Simulation summary

Formula & Symmetry & System & Theory & Remark & Result \\
\hline
one Fe atom on free-standing pristine hexagonal bilayer SiO2 & - & - & rev-vdW-DF2 on r²SCAN+rVV10 geometries & the same calculation in r2SCAN+rVV10 missed its lab check & maximum binding energy over all sites, relative to the free atom (positive = bound) 0.13 eV; energy at the penetration transition state, referenced to the free atom 0.33 eV \\
AlNi & No. 221 & pair of carbon atoms substituting for nickel in off-center positions, CsCl-type host, 108 lattice sites per supercell, C atoms separated by 2.97 Å and their sites by 4.05 Å, 2 host atoms adjacent to both, each C surrounded by 1 Ni and 4 Al & PBEsol on rescaled r²SCAN geometries & not checked against measurements; the lone C has another site of nearly the same energy; may include binding to the vacancy beside C & binding energy (positive for attraction) 0.184 eV \\
one Re atom on free-standing graphene with a four-atom hole (one C and its three neighbours) whose 6 rim atoms each carry one H & - & - & RPBE on r²SCAN+rVV10 geometries & the same calculation in r2SCAN+rVV10 missed its lab check; a second code binds it more weakly; a lower state that displaces an atom of the sheet isn't counted & maximum binding energy over all sites, relative to the free atom (positive = bound) 1.28 eV \\
one V atom on free-standing monolayer 1H-MoS2 with two neighbouring empty S columns & - & - & rev-vdW-DF2 on r²SCAN+rVV10 geometries & the same calculation in r2SCAN+rVV10 missed its lab check & maximum binding energy over all sites, relative to the free atom (positive = bound) 5.10 eV; energy at the penetration transition state, referenced to the free atom -3.32 eV; energy of the lowest-energy site referenced to the adatom on the pristine sheet -2.44 eV; transition-state energy for passing through the sheet, relative to an adatom on the pristine sheet -0.66 eV \\
atomic bromine (one atom) on freestanding 1L 1H-WS$_{2}$ with one vacancy in the top S sublayer & - & - & r²SCAN+rVV10 & barely checked against measurements & atomic binding energy at the strongest binding site (free-atom reference, exothermic positive) 2.31 eV; energy relative to ½ Br2 (at its deepest site) -1.16 eV \\
single Zr atom on freestanding monolayer h-BN with a tetravacancy (one N and its three nearest neighbours missing) & - & - & rev-vdW-DF2 on r²SCAN+rVV10 geometries & the same calculation in r2SCAN+rVV10 missed its lab check & maximum binding energy over all sites, relative to the free atom (positive = bound) 13.41 eV; energy of the lowest-energy site referenced to the adatom on the pristine sheet -12.33 eV \\
1T-HfSe$_{2}$ monolayer, free-standing, with adjacent upper-face and lower-face Se vacancies at minimum separation and one Pd atom & - & - & RPBE on r²SCAN+rVV10 geometries & the same calculation in r2SCAN+rVV10 missed its lab check; the empty opening is metastable & maximum binding energy over all sites, relative to the free atom (positive = bound) 4.18 eV; energy at the penetration transition state, referenced to the free atom -3.09 eV; energy of the lowest-energy site referenced to the adatom on the pristine sheet -1.71 eV; transition-state energy for passing through the sheet, relative to an adatom on the pristine sheet -0.62 eV \\
lone Au atom on a substrate-free pristine 1T-PtS$_{2}$ single layer & - & - & r²SCAN+rVV10 & this method missed its lab check & maximum binding energy over all sites, relative to the free atom (positive = bound) 1.39 eV; energy at the penetration transition state, referenced to the free atom 1.17 eV; formation energy at the most stable site, referenced to bulk Au 2.42 eV; E$_{f}$ of the penetration transition state (μ_Au = bulk Au) 4.99 eV \\
single Ca atom on freestanding 1H-MoS$_{2}$ monolayer with an S divacancy formed by removing the top and bottom S atoms of one column & - & - & HSE06+rVV10 on r²SCAN+rVV10 geometries & the same calculation in r2SCAN+rVV10 missed its lab check & maximum binding energy over all sites, relative to the free atom (positive = bound) 3.82 eV; energy at the penetration transition state, referenced to the free atom 1.76 eV; energy of the lowest-energy site referenced to the adatom on the pristine sheet -2.28 eV; transition-state energy for passing through the sheet, relative to an adatom on the pristine sheet 3.30 eV \\
one Al atom on free-standing monolayer 1H-WSe2 with one W vacancy & - & - & HSE06+rVV10 on r²SCAN+rVV10 geometries & the same calculation in r2SCAN+rVV10 missed its lab check & maximum binding energy over all sites, relative to the free atom (positive = bound) 7.45 eV; energy of the lowest-energy site referenced to the adatom on the pristine sheet -6.41 eV \\
single Cr atom on freestanding 1H-MoTe$_{2}$ monolayer with an Te divacancy formed by removing the top and bottom Te atoms of one column & - & - & rev-vdW-DF2 on r²SCAN+rVV10 geometries & the same calculation in r2SCAN+rVV10 missed its lab check & maximum binding energy over all sites, relative to the free atom (positive = bound) 2.52 eV; energy at the penetration transition state, referenced to the free atom -1.91 eV; energy of the lowest-energy site referenced to the adatom on the pristine sheet -1.42 eV; transition-state energy for passing through the sheet, relative to an adatom on the pristine sheet -0.81 eV \\
one Pd atom on free-standing pristine monolayer 1H-NbS2 & - & - & r²SCAN+rVV10 on rev-vdW-DF2 geometries & this method missed its lab check; noisy, as this method makes the sheet falsely magnetic & maximum binding energy over all sites, relative to the free atom (positive = bound) 3.30 eV; energy at the penetration transition state, referenced to the free atom -0.01 eV \\
single Ag atom on freestanding pristine monolayer 1H-MoSe$_{2}$ & - & - & RPBE on r²SCAN+rVV10 geometries & the same calculation in r2SCAN+rVV10 missed its lab check & maximum binding energy over all sites, relative to the free atom (positive = bound) 0.16 eV; energy at the penetration transition state, referenced to the free atom 4.57 eV \\
single Bi atom on freestanding 1H-TaS$_{2}$ monolayer with an S divacancy formed by removing the top and bottom S atoms of one column & - & - & RPBE on rev-vdW-DF2 geometries & the same calculation in r2SCAN+rVV10 missed its lab check & maximum binding energy over all sites, relative to the free atom (positive = bound) 2.32 eV; energy at the penetration transition state, referenced to the free atom 0.13 eV; energy of the lowest-energy site referenced to the adatom on the pristine sheet -0.88 eV; transition-state energy for passing through the sheet, relative to an adatom on the pristine sheet 1.57 eV \\
Sb adatom (single atom) on defect-free freestanding graphene & - & - & RPBE on r²SCAN+rVV10 geometries & the same calculation in r2SCAN+rVV10 missed its lab check & maximum binding energy over all sites, relative to the free atom (positive = bound) -0.09 eV; energy at the penetration transition state, referenced to the free atom 11.37 eV \\
lone K atom on a substrate-free pristine GaS single layer & - & - & HSE06+rVV10 on r²SCAN+rVV10 geometries & the same calculation in r2SCAN+rVV10 missed its lab check & maximum binding energy over all sites, relative to the free atom (positive = bound) 1.22 eV; energy at the penetration transition state, referenced to the free atom 2.82 eV \\
single Sc atom on freestanding pristine monolayer 1H-TaS$_{2}$ & - & - & r²SCAN+rVV10 on rev-vdW-DF2 geometries & this method missed its lab check; noisy, as this method makes the sheet falsely magnetic & maximum binding energy over all sites, relative to the free atom (positive = bound) 6.27 eV; energy at the penetration transition state, referenced to the free atom -1.73 eV \\
one Au atom on a substrate-free InSe single layer with an isolated Se vacancy in the uppermost Se plane & - & - & r²SCAN+rVV10 & this method missed its lab check & maximum binding energy over all sites, relative to the free atom (positive = bound) 3.26 eV; energy at the penetration transition state, referenced to the free atom -1.01 eV; formation energy at the most stable site, referenced to bulk Au 0.55 eV; E$_{f}$ of the penetration transition state (μ_Au = bulk Au) 2.80 eV; energy of the lowest-energy site referenced to the adatom on the pristine sheet -2.22 eV; transition-state energy for passing through the sheet, relative to an adatom on the pristine sheet 0.03 eV \\
one Ir atom on suspended single-layer 1H-WSe$_{2}$ with a vacancy cluster of one W plus its six nearest-neighbour Se atoms & - & - & RPBE on r²SCAN+rVV10 geometries & the same calculation in r2SCAN+rVV10 missed its lab check; the empty opening is metastable & maximum binding energy over all sites, relative to the free atom (positive = bound) 7.34 eV; energy of the lowest-energy site referenced to the adatom on the pristine sheet -5.49 eV \\
one Ti adatom on free-standing monolayer 1H-MoS$_{2}$ with two S vacancies, one per face at the closest possible separation, under 6% biaxial tensile strain & - & - & HSE06+rVV10 on r²SCAN+rVV10 geometries & the same calculation in r2SCAN+rVV10 missed its lab check & maximum binding energy over all sites, relative to the free atom (positive = bound) 6.30 eV; energy of the lowest-energy site referenced to the adatom on the pristine sheet -2.56 eV \\
single Ru atom on freestanding pristine monolayer 1H-WSe$_{2}$ & - & - & RPBE on r²SCAN+rVV10 geometries & the same calculation in r2SCAN+rVV10 missed its lab check & maximum binding energy over all sites, relative to the free atom (positive = bound) 1.60 eV; energy at the penetration transition state, referenced to the free atom 0.03 eV \\
single Ni atom on free-standing graphene with a V_C monovacancy, 4% biaxial tensile strain & - & - & rev-vdW-DF2 on r²SCAN+rVV10 geometries & the same calculation in r2SCAN+rVV10 missed its lab check & maximum binding energy over all sites, relative to the free atom (positive = bound) 7.55 eV; energy at the penetration transition state, referenced to the free atom -6.48 eV; energy of the lowest-energy site referenced to the adatom on the pristine sheet -5.62 eV; transition-state energy for passing through the sheet, relative to an adatom on the pristine sheet -4.54 eV \\
Cu & No. 225 & interstitial-interstitial H–N complex, supercell: 108 sites, separation: 4.38 Å, shared host neighbors: none, Cu neighbors: 6 for H, 6 for N & PBEsol on rescaled r²SCAN geometries & not checked against measurements & binding energy (positive for attraction) 0.006 eV \\
one Mg atom on free-standing monolayer 1T-SnS2 with two S vacancies, one in each face and as close as they can be & - & - & rev-vdW-DF2 on r²SCAN+rVV10 geometries & the same calculation in r2SCAN+rVV10 missed its lab check & maximum binding energy over all sites, relative to the free atom (positive = bound) 3.54 eV; energy of the lowest-energy site referenced to the adatom on the pristine sheet -1.40 eV \\
Mn adatom on freestanding perfect graphene, biaxially stretched by 4% & - & - & rev-vdW-DF2 on r²SCAN+rVV10 geometries & the same calculation in r2SCAN+rVV10 missed its lab check; may not be converged & maximum binding energy over all sites, relative to the free atom (positive = bound) 0.46 eV; energy at the penetration transition state, referenced to the free atom 4.66 eV \\
Al & No. 225 & defect pair of copper and off-center sulfur, each replacing one aluminum atom,, 108-site supercell, pair separation 2.34 Å, lattice-site separation 2.82 Å, no common host neighbors, S coordinated by 4 Al & RPBE on rescaled r²SCAN geometries & the same calculation in r2SCAN missed its lab check on indium's pairs in Cu and Ag; takes r2SCAN's k-mesh correction, which is too large for this functional; may include binding to the vacancy beside S; may not be converged with the k-mesh & binding energy (positive for attraction) 0.096 eV \\
Ca adatom on pristine freestanding monolayer h-BN & - & - & rev-vdW-DF2 on r²SCAN+rVV10 geometries & the same calculation in r2SCAN+rVV10 missed its lab check & maximum binding energy over all sites, relative to the free atom (positive = bound) 0.21 eV; energy at the penetration transition state, referenced to the free atom 7.50 eV \\
one K atom on suspended single-layer 1H-WS$_{2}$ with a vacancy cluster of one W plus three nearest-neighbour S atoms, cut from the top face & - & - & RPBE on r²SCAN+rVV10 geometries & the same calculation in r2SCAN+rVV10 missed its lab check & maximum binding energy over all sites, relative to the free atom (positive = bound) 2.26 eV; energy at the penetration transition state, referenced to the free atom 1.23 eV; energy of the lowest-energy site referenced to the adatom on the pristine sheet -1.51 eV; transition-state energy for passing through the sheet, relative to an adatom on the pristine sheet 1.98 eV \\
one Rh atom on unsupported 1H-MoS$_{2}$ monolayer with three S columns removed around a single ring & - & - & rev-vdW-DF2 on r²SCAN+rVV10 geometries & the same calculation in r2SCAN+rVV10 missed its lab check & maximum binding energy over all sites, relative to the free atom (positive = bound) 6.10 eV; energy at the penetration transition state, referenced to the free atom -5.19 eV; energy of the lowest-energy site referenced to the adatom on the pristine sheet -2.81 eV; transition-state energy for passing through the sheet, relative to an adatom on the pristine sheet -1.90 eV \\
lone hafnium (Hf) atom on free-standing monolayer hexagonal BN with a single B vacancy whose 3 surrounding atoms are O-substituted & - & - & r²SCAN+rVV10 & this method missed its lab check & maximum binding energy over all sites, relative to the free atom (positive = bound) 2.09 eV; energy at the penetration transition state, referenced to the free atom 0.02 eV; formation energy at the most stable site, referenced to bulk Hf 4.59 eV; E$_{f}$ of the penetration transition state (μ_Hf = bulk Hf) 6.71 eV; energy of the lowest-energy site referenced to the adatom on the pristine sheet -1.23 eV; transition-state energy for passing through the sheet, relative to an adatom on the pristine sheet 0.89 eV \\
one Hf atom on suspended single-layer 1H-WS$_{2}$ with two adjacent S2 double vacancies, each an empty column & - & - & HSE06+rVV10 on r²SCAN+rVV10 geometries & the same calculation in r2SCAN+rVV10 missed its lab check & maximum binding energy over all sites, relative to the free atom (positive = bound) 6.86 eV; energy at the penetration transition state, referenced to the free atom -3.45 eV; energy of the lowest-energy site referenced to the adatom on the pristine sheet -4.87 eV; transition-state energy for passing through the sheet, relative to an adatom on the pristine sheet -1.46 eV \\
one F atom on free-standing monolayer 1H-MoS2 with O in place of one S of the upper face & - & - & HSE06-D3(BJ) on r²SCAN+rVV10 geometries & barely checked against measurements & atomic binding energy at the strongest binding site (free-atom reference, exothermic positive) 1.14 eV; energy relative to ½ F2 (at its deepest site) -0.38 eV \\